Compound & Case & Method & Remark & 0/-2 CTL referenced to the VBM of amorphous InGaZnO$_{4}$ [eV] \\
\hline
interstitial oxygen near the interface between amorphous SiO$_{2}$ and the underlying amorphous InGaZnO$_{4}$ & 1.6 Å inside a-SiO$_{2}$ from interface 2, coordinated by 2 O (q = +2) or 2 Si (q = -2) & DFT-r2SCAN & one site in one model; the defect moves or rebonds away from this site; not converged with the cell's size; the same calculation in HSE06 missed its lab check & 1.20 \\